First-principles data

When the etch step (*O)2SiF2 + HF(g) → (*O)SiF3 + *OH (HF breaking the Si-O back bond, with a neighbouring group of the surface as the proton's relay; once the site has reacted with 1 HF) on α-quartz SiO2(10-10) with 7.6 vicinal silanols per nm² (in-plane cell area of 1.31 nm²) is calculated with RPBE//r2SCAN+rVV10 (remark: not checked against measurements), the adsorption energy before reaction (negative if bound) is -0.45 eV, the reaction energy (from the separated reactants to the product) is -0.21 eV and the reaction energy (from the separated reactants to the product, at the best site found) is -0.34 eV.
We ran RPBE//r2SCAN+rVV10 on the reaction GeH3SiH3(g) → GeH2SiH3* + H* (dissociative adsorption) at neighbouring atoms of two dimers in one row (bare Si and bare Si) on clean Si(001)-2×1 (2.36 nm² cell) (remark: not checked against measurements) and found that its adsorption energy before reaction (negative if bound) is 0.06 eV, its reaction energy (from the separated reactants to the product) is -1.50 eV and its reaction energy (from the separated reactants to the product, at the best site found) is -1.45 eV.
We ran HSE06-D3(BJ)//r2SCAN+rVV10 on the reaction NH3(g) → NH2* + H* (dissociative adsorption) at the two atoms of one dimer (bare Ge and bare Ge) on Cl-terminated Ge(001)-(2×1) except at the reaction site (surface supercell of 2.56 nm²) (remark: not checked against measurements) and found that its adsorption energy before reaction (negative if bound) is -1.84 eV and its reaction energy (from the separated reactants to the product) is -1.20 eV.